{"compound": "CaFeO2", "space_group": "P4/mmm", "system": "on the lattice of CaCuO2", "method": "HSE", "remark": "without LO-TO splitting", "top zone-centre optical mode [1/cm]": 670}